[r2SCAN on HSE06 geometries] zinc-blende BN, V_{B}–V_{N} center, charge +2, spin 1, about C3v symmetry, nucleus: B with 4 N at 1.56 to 1.57 Å, 2.9 Å from the atom with the most spin, mean of 3 alike: quadrupole coupling eQVzz/h of ¹¹B = 0.08 MHz, net spin on the atom (in its Voronoi cell) = -0.002 electrons